First-principles data

| crystal | symmetry | theory | result |
|---|---|---|---|
| Ce$_{2}$Cl$_{2}$F$_{2}$Se | R-3m | r2SCAN+rVV10 | electrons per atom (filled shells, Ce 5d) 1.2; band centre from the valence band top (filled shells, Ce 5d) -4.51 eV; electrons per atom (filled shells, Ce 4f) 1.2; band centre from the valence band top (filled shells, Ce 4f) -0.26 eV; electrons per atom (filled shells, Se 4p) 4.7; band centre from the valence band top (filled shells, Se 4p) -2.30 eV |
| Al$_{3}$Sc$_{2}$Zn | Fmmm | DFT (r2SCAN) | absorption of a small sphere in water (400 to 700 nm) 15 μm²/μm³; absorption of a small sphere in water (700 to 1350 nm) 5.5 μm²/μm³ |